According to r2SCAN+rVV10, trifluoramine oxide (Pa-3) has an absolute Raman efficiency of the dominant line at wavenumbers greater than 50 cm⁻¹ of 64.2 10⁻⁹ per cm and steradian, a total Raman scattering efficiency above 50 cm⁻¹ (excluding LO modes) of 249.8 10⁻⁹ per cm and steradian, a strongest-peak-to-total Raman area ratio A_peak/A_total of 26 % and a frequency of the highest optical mode at q = 0 neglecting LO–TO splitting of 1780 cm-1. According to DFT (PBEsol), K2ThCl6 (P-62m) has an absolute Raman efficiency of the dominant line at wavenumbers greater than 50 cm⁻¹ of 91.5 10⁻⁹ per cm and steradian, a total Raman scattering efficiency above 50 cm⁻¹ (excluding LO modes) of 257.4 10⁻⁹ per cm and steradian, a strongest-peak-to-total Raman area ratio A_peak/A_total of 36 % and a frequency of the highest optical mode at q = 0 neglecting LO–TO splitting of 257 cm-1. According to r2SCAN meta-GGA, SrAlGeO3(BO3) (R-3) has an absolute Raman efficiency of the dominant line at wavenumbers greater than 50 cm⁻¹ of 36.9 10⁻⁹ per cm and steradian, a total Raman scattering efficiency above 50 cm⁻¹ (excluding LO modes) of 99.7 10⁻⁹ per cm and steradian, a strongest-peak-to-total Raman area ratio A_peak/A_total of 37 % and a frequency of the highest optical mode at q = 0 neglecting LO–TO splitting of 1235 cm-1. According to r2SCAN meta-GGA, tantalum borate (I41/amd) has an absolute Raman efficiency of the dominant line at wavenumbers greater than 50 cm⁻¹ of 228.8 10⁻⁹ per cm and steradian, a total Raman scattering efficiency above 50 cm⁻¹ (excluding LO modes) of 673.4 10⁻⁹ per cm and steradian, a strongest-peak-to-total Raman area ratio A_peak/A_total of 34 % and a frequency of the highest optical mode at q = 0 neglecting LO–TO splitting of 1004 cm-1.